{"compound": "rearranged form of amorphous Si3N4 with F and NH", "system": "one impact of a neutral 15 eV Ar atom, incident along the normal, aimed at a point 0.1 Å from the highest Si atom, on a line that passes 0.69 Å from F 0.6 Å above the top and 0.10 Å from Si 0.8 Å below the top, slab at 0 K", "method": "r²SCAN molecular dynamics", "remark": "one trajectory, not a mean; a learned potential made the glass", "greatest recoil energy of any of the slab's F atoms [eV]": 7.14, "greatest recoil energy of any of the slab's H atoms [eV]": 0.15}